crystal & space group & system & method & remark & calculated band gap [eV] \\
\hline
HfZrMoZn & P4mm & - & HSE12+SOC & - & 0.00 \\
Ca₂MgRh₃ & - & (101̄0) slab, roughly 10 angstroms thick, using the ordered phase's crystallographic axes, outermost calcium atoms replaced by barium & hybrid DFT (HSE06) & - & 0.00 \\
MgNbRuAl & F4̄3m & (110) surface plane, 13.3 Å slab & DFT (r2SCAN) & - & 0.00 \\
Na₂Tl₃Br₅ & - & (100) slab, thickness ≈ 13 Å, indices referred to the ordered cell & hybrid DFT (HSE06) & - & 3.37 \\
Ag2Sn & - & (100) film, about 7 Å thick, with Zr for the outermost Sn & hybrid DFT (HSE06) & - & 0.00 \\
Pt₆Ag₂Zn & Fmmm & - & DFT (r2SCAN) & - & 0.00 \\
LaCrAs₂ & R3̄m & (112̄0) surface plane, 8.0 Å slab & r2SCAN+rVV10 & - & 0.00 \\
GaAl2B2As5 & R3m & (11-20) surface, 3.8 Å film & rMS-RPBEl & - & 1.35 \\
MgCdSTe & Pmc2₁ & - & GW (G₀W₀@HSE06) & - & 2.84 \\
ZrMoN₂ & Pnma & (010) surface plane, 7.6 Å slab & hybrid DFT (HSE06) & - & 0.00 \\
V₃PO₇ & - & (112̄0) slab, roughly 8 angstroms thick, using the ordered phase's crystallographic axes, outermost vanadium atoms replaced by titanium & DFT-PBEsol & doubtful: the gap is so narrow that the bands may be crossed or inverted & 0.09 \\
BeSnSb₂ & I4̄2d & (110) surface plane, 14.9 Å slab & hybrid DFT (HSE06) & - & 0.44 \\
MoPt₅Cu₄ & P4/mmm & (101) surface plane, 10.9 Å slab & hybrid DFT (HSE06) & - & 0.00 \\
Ta₈W & I4/mmm & (100) surface plane, 19.6 Å slab & hybrid DFT (HSE06) & - & 0.00 \\
CdPbO3 & R-3 & (0001) surface, 10.0 Å film & hybrid DFT (HSE06) & - & 1.81 \\
Fe₅Sn & P3̄m1 & - & hybrid DFT (HSE06) & - & 0.00 \\